Computed values

Crystal  System  Method  Remark  Harmonic free energy of adsorption at 10 Pa and 200 °C [eV]  Harmonic free energy of adsorption at 10 Pa and 300 °C [eV]  Harmonic free energy of adsorption at 10 Pa and 400 °C [eV]
Al(CH$_{3}$)$_{2}$I on Cu(111)  -  r2SCAN+rVV10//rev-vdW-DF2  the same calculation in rev-vdW-DF2 missed its lab check on binding energies  -0.74  -0.48  -0.23
cyclo[CH2CH2CH2CHCH] adsorbed on Si-terminated hexagonal MoSi2(10-11)  -  rev-vdW-DF2  this method missed its lab check on binding energies  -0.07  0.21  0.49
HN(CH$_{3}$)$_{2}$ adsorbed on the Hf/N termination of HfN(100)  -  rev-vdW-DF2  this method missed its lab check on binding energies; the program warned about an electronic state  0.07  0.32  0.57
CH$_{3}$I(ads) on PtSi(011) (b < a < c setting) with outermost Si layer  -  rev-vdW-DF2  this method missed its lab check on binding energies  0.55  0.76  0.97
Al(C$_{2}$H$_{5}$)$_{2}$Br adsorbate on Al-terminated γ-TiAl (110)  -  r2SCAN+rVV10//rev-vdW-DF2  the same calculation in rev-vdW-DF2 missed its lab check on binding energies; some starts fell apart, so it may be short-lived; the slab's lower magnetic state isn't used  -0.28  0.00  0.29
SiH$_{4}$ on Co(0001)  -  rev-vdW-DF2  this method missed its lab check on binding energies; some starts fell apart, so it may be short-lived  -0.92  -0.71  -0.50
HF adsorbed on Si-terminated Mo3Si(110)  -  rev-vdW-DF2  this method missed its lab check on binding energies  0.70  0.89  1.08
ScCl$_{3}$ adsorbed on the Al/Sc termination of Al$_{3}$Sc(111)  -  rev-vdW-DF2  this method missed its lab check on binding energies  -1.61  -1.34  -1.07
surface-bound H$_{2}$O on silicon-terminated Mo$_{5}$Si$_{3}$(110)  -  optB88-vdW//rev-vdW-DF2  the same calculation in rev-vdW-DF2 missed its lab check on binding energies  0.63  0.85  1.06
NH$_{3}$ adsorbed on Al-terminated theta-CuAl$_{2}$(001)  -  rev-vdW-DF2  this method missed its lab check on binding energies  0.23  0.45  0.66
AlH$_{2}$(CH$_{2}$CHCH$_{2}$) adsorbed on the Al/Co termination of CoAl(110)  -  RPBE//rev-vdW-DF2  the same calculation in rev-vdW-DF2 missed its lab check on binding energies; some starts fell apart, so it may be short-lived  -1.54  -1.28  -1.04
Mo(110) with adsorbed cyclo-CH(CH$_{3}$)CH$_{2}$CH$_{2}$CH$_{2}$CH$_{2}$CH$_{2}$  -  optB88-vdW//rev-vdW-DF2  the same calculation in rev-vdW-DF2 missed its lab check on binding energies  0.31  0.56  0.80
cyclo[C(CH2CH3)(SiI3)CHCHCHCH] adsorbed on Ru/Si-terminated CsCl-type RuSi(110)  -  optB88-vdW//rev-vdW-DF2  the same calculation in rev-vdW-DF2 missed its lab check on binding energies  -0.01  0.28  0.56
Ru(Me-amd)2(CO)2 adsorbed on Ru(10-15)  Me-amd: N,N'-dimethylacetamidinate  r2SCAN+rVV10//rev-vdW-DF2  the same calculation in rev-vdW-DF2 missed its lab check on binding energies; some starts fell apart, so it may be short-lived  -4.41  -3.97  -3.54
Al(CH3CH(CH2)CH3)2(CH2CHCH2) adsorbed on Al/Rh-terminated RhAl(110)  -  RPBE//rev-vdW-DF2  the same calculation in rev-vdW-DF2 missed its lab check on binding energies; a bond is so stretched that an adsorbate may be little more than its pieces  0.66  0.97  1.27
surface-bound CH$_{2}$CHCCH on aluminum-terminated Al$_{3}$Ta(110)  -  optB88-vdW//rev-vdW-DF2  the same calculation in rev-vdW-DF2 missed its lab check on binding energies  -0.66  -0.35  -0.04
CH$_{3}$CH(CH$_{3}$)NC(CH$_{3}$)NC(CH$_{3}$)CH$_{3}$ adsorbed on Ni-terminated δ-Ni$_{2}$Si(100) (axes b < a < c)  -  r2SCAN+rVV10//rev-vdW-DF2  the same calculation in rev-vdW-DF2 missed its lab check on binding energies  -1.23  -0.90  -0.58
cyclo-[CH(SiI$_{3}$)CHCHCHCH] on Si-terminated NiSi$_{2}$(111)  -  rev-vdW-DF2  this method missed its lab check on binding energies  -0.09  0.24  0.56
HCl on W(110)  -  optB88-vdW//rev-vdW-DF2  the same calculation in rev-vdW-DF2 missed its lab check on binding energies  0.63  0.82  1.02
CH$_{3}$Cl/NiSi(010) (Ni/Si-terminated, axis convention b < a < c)  -  rev-vdW-DF2  this method missed its lab check on binding energies  0.69  0.90  1.11
MoO2 adsorbed on Mo/N-terminated β-Mo2N(001)  -  rev-vdW-DF2  this method missed its lab check on binding energies  -4.85  -4.56  -4.27
SiCl$_{3}$CH$_{3}$ on Si-terminated MnP-type RhSi(011), axes b < a < c  -  rev-vdW-DF2  this method missed its lab check on binding energies  0.73  0.97  1.20
surface-bound SiH$_{3}$Cl on silicon-terminated TaSi$_{2}$(10$\bar{1}$2)  -  optB88-vdW//rev-vdW-DF2  the same calculation in rev-vdW-DF2 missed its lab check on binding energies  0.42  0.67  0.92
cyclo[C(CH2CH3)(SiH3)CHCHCHCH] adsorbed on Si-terminated IrSi(011) (axes b < a < c)  -  rev-vdW-DF2  this method missed its lab check on binding energies  -0.28  0.02  0.33